When the reaction O-H* + MoCl5 → O-MoCl4* + HCl at a full inhibitor layer of trimethoxy(phenyl)silane (bound by SiPh(OMe)3 + H* → SiC8H11O2* + CH4O; 2.1 per nm²), less one molecule per cell, on amorphous SiO2 with 4.1 OH per nm² (1.45 nm² cell, gas at 10 Pa) is calculated with transition-state theory on optB88-vdW//r2SCAN+rVV10 (remark: not checked against measurements; one patch of a glass that a learned potential made; the reference layer relaxed to a lower form; the slab has a lower form; with estimated vibrations), the Arrhenius parameter E_a for the rate constant from the adsorbed state at 400 °C is 1.19 eV, the log10 k_fwd (k_fwd in s⁻¹, adsorbed reactant) at 400 °C is 4.3, the log10 of the back-reaction rate constant in s⁻¹ at 400 °C is 5.3, the Arrhenius activation energy for desorption of the gaseous product at 400 °C is 0.28 eV, the log10[k_des(product) (s⁻¹)] at 400 °C is 12.2 and the base-10 logarithm of the reactive sticking coefficient, 400 °C is -3.4.